Simulation summary

Calculations on Al3B4N6P in Imm2, No. 44 (+1% isotropic strain within the (100) plane) with PBE yield a calculated band gap of 0.00 eV.

With HSE03, we obtain for marcasite-type FeSe2 in Pnnm a calculated band gap of 1.43 eV. Measurements on it find a band gap of 0.9 eV.

Calculations on K2Se3 in Cmc21 (-3% biaxial strain in the (010) plane) with PBE+D3(BJ) (remark: without LO-TO splitting) yield a highest zone-center phonon of 234 cm⁻¹.

With SevenNet-l3i5 (machine-learned potential), we obtain for Pb2ZrTiO6 (PZT 50/50) in Amm2, No. 38 (-1% uniaxial strain parallel to [100]) (remark: doubtful: it relaxed to a cell whose proportions differ from the given one's by over 8%) a volume of 14.6 Å³ per atom.

With PBEsol, we obtain for Si5GeSb8 in Pm, No. 6 (+3% uniaxial strain parallel to [100]) a volume of 31.9 Å³ per atom.

Calculations on a free-standing 2D crystal of PTeAsSe2 (uniaxial ΔL/L0 = +1.5% along the in-plane direction orthogonal to a shortest lattice vector) with PBE (remark: doubtful: the k-points may have missed a band edge, or a crossing of bands) yield an ionization energy of 4.66 eV.

With PBEsol, we obtain for Al2GaP3 in P3m1, No. 156 a calculated smallest direct gap of 2.131 eV.

Calculations on wurtzite cadmium selenide (-1.6% isotropic strain within the (0001) plane) with bond-order (force field) yield a lowest optical phonon at the zone centre (negative if imaginary) of 55.24 cm⁻¹.

Calculations on CuTa in C2/m, No. 12 (-0.5% uniaxial strain parallel to [100]) with ADP (force field) (remark: doubtful: it relaxed to a cell whose proportions differ from the given one's by over 8%) yield an energy relative to the unstrained cell of 0.126 meV/atom and a uniaxial stress, positive in tension of -0.457 GPa.

Calculations on Cd3SSe2 in Imm2, No. 44 with PBE yield a lowest optical phonon at the zone centre (negative if imaginary) of 42.83 cm⁻¹.

With PET-MAD-S 1.6 (machine-learned potential), we obtain for SnCu2Ag in R-3m, No. 166 a volume of 15.8 Å³ per atom.

Calculations on BiMn2SbO6 in Cm with vdW-DF yield a formation energy of -1.64 eV per atom.